Simulation summary

| formula | case | method | nearest-neighbor distance averaged over all atoms [Å] | separation of the outermost nuclei along the surface normal [Å] | shortest interatomic distance between a substituted site and the remainder of the film [Å] |
|---|---|---|---|---|---|
| Y3PtIn3Sn2 | (10-10)-cut slab, ≈13-Å-thick layer with the outermost Sn substituted by Pb, indices in the ordered crystal's lattice basis | GGA-PBEsol | 2.883 | 11.38 | 3.043 |